r²SCAN gives In2Ga2PSb3 (Cm) (at 3 GPa) a theoretical smallest direct gap of 0.601 eV. LC-ωPBE predicts that magnesium acetylide (MgC2) (P42/mnm, no. 136) has a theoretical smallest direct gap of 9.108 eV.